| crystal | system | theory | remark | d_min(W–W) [Å] | longest W–W bond length [Å] | tungsten–carbon bond distance to the adsorbate [Å] |
|---|---|---|---|---|---|---|
| bare W(110) | surface W atom (bonded to 10 W, and to C of the adsorbate; level with the adsorbate-free surface's top heavy atom; one of 2 alike) beside the adsorbed product of the step Me* → CH2* + H* (earlier: Me is adsorbed alone), coverage 0.88 per nm² | r2SCAN+rVV10 | the product may have lower forms | 2.70 | 3.24 | 2.17 |